DFT results

Calculations on the reaction SiCl3* + H* → SiCl2* + HCl(g) (elimination from an adsorbed fragment; the group's Cl leaves with the other site's H, and its Si atom bonds to that site) at the two atoms of one dimer (Si-SiCl3 and Si-H) on H/Si(001)-(2×1), H-covered everywhere but the reaction site (surface cell area 2.36 nm²) with r2SCAN+rVV10 yield a formed Si-Si bond length in the final state (FS) of 2.31 angstrom.
Calculations on the reaction SiH2Cl2(g) + H* → SiH2Cl* + HCl(g) (exchange with a surface group; the two bonds swap partners) at a surface Si atom on hydrogen-covered 4H-SiC(0001) (surface cell area 0.98 nm²) with r2SCAN+rVV10 yield a formed Si-Si bond length in the final state (FS) of 2.42 angstrom.